Computed values

SnGe3 (R3m), neutral Ge vacancy (site 3 of 6), 32-atom cell
functional: r²SCAN
mean outward NN displacement Δr around the defect: -0.073 Å
largest atomic shift in the host crystal: 0.440 Å

Ga3In4N7 (R3m), neutral N vacancy (VN) (site 5 of 7), 42-atom host supercell
functional: r²SCAN
mean outward NN displacement Δr around the defect: -0.098 Å
largest atomic shift in the host crystal: 0.205 Å

CdMgTe2 (Pmn21), neutral Mg vacancy (VMg), 32-atom host supercell
functional: r²SCAN
mean outward NN displacement Δr around the defect: -0.146 Å
largest atomic shift in the host crystal: 0.204 Å

SnPb2Mg2S5 (R3m), neutral S vacancy (VS) (site 5 of 5), 30-atom host supercell
functional: HSE06
mean outward NN displacement Δr around the defect: 0.024 Å
largest atomic shift in the host crystal: 0.262 Å

ZrHf2S2Se4, neutral Hf vacancy (VHf) in a sheet, 27-atom host supercell
functional: r²SCAN
remark: doubtful: the cell, or its vacuum, may be too small for this result
mean outward NN displacement Δr around the defect: 0.262 Å
largest atomic shift in the host crystal: 1.070 Å

Sn4Ge3 (P1), neutral Ge vacancy (VGe) (site 5 of 6), 28-atom host supercell
functional: r²SCAN
remark: doubtful: a label or description may not fit the structure that was computed
mean outward NN displacement Δr around the defect: -0.539 Å

Pd3PtFe4 (Pmma), neutral Pd vacancy (VPd) (site 2 of 3), 32-atom host supercell
functional: r²SCAN
mean outward NN displacement Δr around the defect: -0.031 Å
largest atomic shift in the host crystal: 0.086 Å

HfMoSi (Pnma), neutral Mo vacancy, 24-atom cell
functional: r²SCAN
mean outward NN displacement Δr around the defect: -0.057 Å
largest atomic shift in the host crystal: 0.140 Å

AlGa3B4N8 (Cm), neutral antisite Ga on the B sublattice (GaB) (site 2 of 3), 32-atom host supercell
functional: r2SCAN+rVV10
mean outward NN displacement Δr around the defect: 0.207 Å
largest atomic shift in the host crystal: 0.289 Å

Pd6ScMg (P4/mmm), neutral antisite Sc on the Mg sublattice (ScMg), 32-atom host supercell
functional: r²SCAN
mean outward NN displacement Δr around the defect: 0.009 Å
largest atomic shift in the host crystal: 0.017 Å

filled skutterudite Ru4CeP12, neutral antisite P on the Ru sublattice (PRu), 34-atom host supercell
functional: PBEsol
mean outward NN displacement Δr around the defect: 0.080 Å
largest atomic shift in the host crystal: 0.126 Å

Mo3WS6Te2 (Pm), neutral S vacancy (VS) (site 2 of 6), 24-atom host supercell
functional: r2SCAN+rVV10
mean outward NN displacement Δr around the defect: -0.035 Å
largest atomic shift in the host crystal: 0.083 Å

ZnMg4Sr (Pmma), neutral Sr vacancy (VSr), 48-atom host supercell
functional: r²SCAN
mean outward NN displacement Δr around the defect: -0.059 Å
largest atomic shift in the host crystal: 0.116 Å

Zn2Ag3La (P6/mmm), neutral La vacancy (VLa), 36-atom host supercell
functional: r²SCAN
mean outward NN displacement Δr around the defect: -0.048 Å
largest atomic shift in the host crystal: 0.316 Å

Ga2Ni4Y2Sr (C2/m), neutral Ni vacancy (VNi) (8-fold site), 27-atom host supercell
functional: r²SCAN
mean outward NN displacement Δr around the defect: -0.013 Å
largest atomic shift in the host crystal: 0.204 Å

In3P2As (Pm), neutral In-on-As antisite (site 2 of 2), 24-atom cell
functional: r²SCAN
mean outward NN displacement Δr around the defect: 0.117 Å
largest atomic shift in the host crystal: 0.150 Å